First-principles data

the reaction Ru(cymene)(chd)(g) + 2 CH3CH2OH(g) → Ru(s) + C6H6(g) + 2 CH3CHO(g) + 5 C2H4(g), chd: 1,3-cyclohexadiene, cymene: p-cymene by optB88-vdW//rev-vdW-DF2 (remark: this method missed its lab check, putting depositions too far uphill) → electronic reaction energy 3.70 eV, reaction free energy with each gas at 1 bar (200 °C) -0.90 eV, reaction free energy with each gas at 1 bar (300 °C) -1.74 eV, reaction free energy with each gas at 1 bar (400 °C) -2.58 eV
reaction MoOF4(g) + 2/9 (CH3)3CNH2(g) → Mo(s) + 7/9 CF2O(g) + 1/9 CO2(g) + 1/9 N2(g) + 22/9 HF(g) by RPBE//rev-vdW-DF2 (remark: this method missed its lab check, putting depositions too far uphill) → electronic reaction energy 3.26 eV, reaction free energy with each gas at 1 bar (200 °C) 1.72 eV, reaction free energy with each gas at 1 bar (300 °C) 1.42 eV, reaction free energy with each gas at 1 bar (400 °C) 1.12 eV
reaction Rh(EtCp)(chd)(g) + 26 HCOOH(g) → Rh(s) + 39 CO(g) + 43/2 H2(g) + 13 H2O(g), chd: 1,3-cyclohexadiene by RPBE//rev-vdW-DF2 (remark: this method missed its lab check, putting depositions too far uphill) → electronic reaction energy 35.03 eV, reaction free energy with each gas at 1 bar (200 °C) -3.14 eV, reaction free energy with each gas at 1 bar (300 °C) -9.72 eV, reaction free energy with each gas at 1 bar (400 °C) -16.31 eV